Simulation summary

Task: estimate the r2SCAN ΔSCF on r2SCAN+rVV10 geometries result for a surface Ir atom (bonded to 9 Ir, and to Cl of the adsorbate; level with the adsorbate-free surface's top heavy atom; one of 4 alike) beside reacted SiCl4 (split into Cl3Si (on Ir) and Cl (on Ir)) on uncovered (111) face of iridium (adsorption density 0.98 nm⁻²) (remark: its lab check passed, but had no case like this; other products may be lower).
Answer: Ir 4f7/2 core-level binding energy (CLBE, Fermi-level reference, aligned to one measured peak) 60.44 eV, iridium 4f7/2 core-electron binding energy shift (ΔCEBE) from the same level in the substrate -0.37 eV, Ir 4f7/2 core-level shift excluding final-state screening, relative to the same line of the substrate -0.36 eV and Ir 4f7/2 final-state shift vs. the substrate line -0.01 eV